Computed values

Sr2CoHfO6 [P4/mmm] by r2SCAN+U (remark: has imaginary modes; may be too low, without LO-TO splitting) -> highest lattice vibrational frequency 912 cm^-1
NiRhTaO6 [P42nm] by r2SCAN+U -> rms displacement of O along c at 298 K 0.068 Å, u_rms of O perpendicular to c at 298 K 0.076 Å